{"formula": "monoclinic TaNbCN", "sg": "#6", "case": "oxygen-on-carbon substitution (next to 2 Nb and 4 Ta), 25% O doping", "xc": "PBE", "DOS within ~0.4 eV of E_F [states/eV per atom]": 0.344}
{"formula": "trigonal WMoC", "sg": "#156", "case": "neutral tungsten self-interstitial, periodic cell with 27 atoms", "xc": "PBEsol", "DOS within ~0.4 eV of E_F [states/eV per atom]": 0.489}
{"formula": "trigonal Bi2Se", "sg": "#164", "case": "neutral vacancy on the selenium sublattice (6-fold site), periodic cell with 36 atoms", "xc": "r2SCAN", "remark": "doubtful", "DOS within ~0.4 eV of E_F [states/eV per atom]": 0.382}
{"formula": "beta-pyrochlore CsOs2O6", "xc": "rev-vdW-DF2", "remark": "doubtful: the average over energy may be far from the value at the Fermi level itself, and can even change the other way", "DOS within ~0.4 eV of E_F [states/eV per atom]": 0.607}
{"formula": "orthorhombic PtSi (010)", "case": "5.4 Å thick film", "xc": "LDA", "DOS within ~0.4 eV of E_F [states/eV per atom]": 0.424}
{"formula": "alpha′-Ag3In", "xc": "r²SCAN+D3(BJ)-ATM", "DOS within ~0.4 eV of E_F [states/eV per atom]": 0.293}
{"formula": "tetragonal Sr4Sb4Bi3P", "sg": "#107", "xc": "PBEsol", "DOS within ~0.4 eV of E_F [states/eV per atom]": 0.369}
{"formula": "orthorhombic NbTaTi2Si4", "sg": "#47", "case": "aluminum-on-silicon substitution (site 2 of 2), 1 of 16 replaced", "xc": "optB88-vdW", "DOS within ~0.4 eV of E_F [states/eV per atom]": 0.522}
{"formula": "LaPd2Ge2", "sg": "I4/mmm", "case": "Ga substituting for Ge, 25% Ga", "xc": "r2SCAN", "DOS within ~0.4 eV of E_F [states/eV per atom]": 0.585}
{"formula": "orthorhombic Sn2GeSi", "sg": "#25", "case": "antimony-on-germanium substitution, 12.5% Sb doping", "xc": "PBE+D3(BJ)", "DOS within ~0.4 eV of E_F [states/eV per atom]": 0.134}
{"formula": "cubic Co4Al3Fe", "sg": "#229", "case": "neutral vacancy on the cobalt sublattice, periodic cell with 32 atoms", "xc": "PBE", "DOS within ~0.4 eV of E_F [states/eV per atom]": 0.526, "electron spin polarization in an energy window around E_F [%]": 19.80, "total spin magnetic moment of the cell [Bohr magnetons]": 17.08, "largest single-site spin moment (m_max) [Bohr magnetons]": 2.642}
{"formula": "orthorhombic Ge3Si3C2", "sg": "#25", "xc": "PBEsol+D3(BJ)", "remark": "doubtful: the average over energy may be far from the value at the Fermi level itself, and can even change the other way", "DOS within ~0.4 eV of E_F [states/eV per atom]": 0.166}